With r²SCAN+rVV10, we obtain for a short-circuited TiN(111)/Al0.67Sc0.33N(0001)/TiN(111) capacitor with a wurtzite film and Ti-terminated electrodes (8 cation planes thick, ordered alloy with zigzag chains of the rarer cation, rock-salt TiN strained to fit the film, abrupt single-domain model, polarized from bottom to top, with one added H atom in the layer of cation plane 2 from the bottom, one per 55 Å², neutral cell, planes counted from the interface that the polarization points away from) (remark: not checked against measurements; the electrode is strained by up to 5.6%) an out-of-plane polar cation-anion offset in cation plane 7 of 0.54 Å and an out-of-plane polar cation-anion offset in cation plane 8 of 0.58 Å.